RbNa₂BN₂ (I4/mmm) | DD-r2SCANH | computed minimum direct band gap 5.074 eV